Simulation summary

Crystal & Symmetry & Case & Functional & Remark & Energy relative to the unstrained structure [meV per atom] & Uniaxial tensile stress (negative in compression) [GPa] \\
\hline
Cu3AgCo & Imm2 & uniaxial strain ε = -1% along [010] & EAM (force field) & doubtful: it relaxed to a cell whose proportions differ from the given one's by over 8% & 0.103 & -0.249 \\